Simulation summary

bare Cu(111), reaction Hf(OiPr)4 → C12H27HfO4* + H* (by C-H scission; Hf(OiPr)4 = tetraisopropoxohafnium) at a full inhibitor layer of butanethiol (bound by BuSH → C4H9S* + ½ H2; 6.1 per nm²), 1.48 nm² cell, gas at 10 Pa
functional: transition-state theory on optB88-vdW//r2SCAN+rVV10
remark: not checked against measurements; a surface atom is drawn up, over an unknown barrier; from a constrained structure, not a true saddle; the final products' energy is unknown; with estimated vibrations
log10 of the net rate per site in s⁻¹ at 150 °C, for this reaction in the absence of competing ones: -32.8
log10 of the net rate per site in s⁻¹ at 250 °C, for this reaction in the absence of competing ones: -27.3
log10 of the net rate per site in s⁻¹ at 350 °C, for this reaction in the absence of competing ones: -23.6